Simulation summary

cubic Li$_{3}$O$_{12}$SrTa$_{4}$ in #204 by r2SCAN+rVV10 => magnetization M 0.00 Bohr magnetons per atom